Simulation summary

At the DFT-HSE06 level, Zr4NbCN4 (space group R-3m, rhombohedral) shows an electronic DOS in a window of about ±0.4 eV centered on the Fermi energy of 0.271 states/eV per atom.

According to HSEsol, the (010) surface of Ba2ThCu2Se5 (space group C2/m) (6.3 Å film) has an electron affinity χ of 3.34 eV.

According to DFT-r2SCAN, a neutral Mg vacancy defect (VMg) (site 1 of 3) in ordered Mg0.625Zn0.375O (space group F222, orthorhombic) (supercell size: 32 atoms) has an average outward displacement of the defect's nearest neighbors of 0.143 Å and a displacement d_max of the most displaced host atom of 0.185 Å.

According to DFT (LDA), the (001) surface of ZrMnGe (space group I4/mmm, tetragonal) (13.5-Å-thick slab) (remark: doubtful: it includes the strain energy of another functional's geometry) has a surface formation energy of 1.46 J m-2.

According to DFT-r2SCAN, the (100) surface of WFePt2 (space group I4/mmm) (5.7 Å film) has an electronic DOS in a window of about ±0.2 eV centered on the Fermi energy of 0.644 states/eV per atom, a DOS spin polarization near EF of -36.33 % and a largest local spin magnetic moment μ_spin of 3.199 μ_B.

According to vdW-DF-cx, the (100) surface of IrPd3 (space group I4/mmm, tetragonal) (7.8-Å-thick slab) has an E_vac − EF of 5.28 eV.

At the DD-RSH-CAM level, a neutral Br vacancy defect (VBr) (site 3 of 3) in Cs5Nb2S4Br9 (space group Immm, orthorhombic) (supercell size: 40 atoms) shows a calculated highest occupied to lowest unoccupied eigenvalue gap of 3.480 eV, a total spin magnetic moment of the cell of 1 μ_B and a largest local spin magnetic moment μ_spin of 0.979 μ_B.

At the DFT-r2SCAN level, the (100) surface of SrNiGa3 (space group I4mm, tetragonal) (10.7-Å-thick slab) shows an E_vac − EF of 3.74 eV.

At the SCAN level, the (11-20) surface of Pb2SnSeTe2 (space group P3m1, trigonal) (8.9-Å-thick slab) shows an E_vac − E_VBM of 4.75 eV.

According to optB88-vdW, Cu substituting for Hg in CdHgOSe (space group Pca21) (1 in 8) (remark: doubtful: it includes the strain energy of another functional's geometry) has a substitution energy E_sub of 0.91 eV.

At the r2SCAN+SOC level, a neutral Cu-on-Ir antisite in IrCu7 (space group Fm-3m) (32-atom cell, Cu-rich) (remark: doubtful: it includes the strain energy of another functional's geometry) shows a formation energy E_f of 0.06 eV.

According to DFT-PBEsol, the (11-20) surface of Zn2In2O5 (space group R3m, rhombohedral) (6.9-Å-thick slab) has a calculated smallest direct gap of 0.892 eV.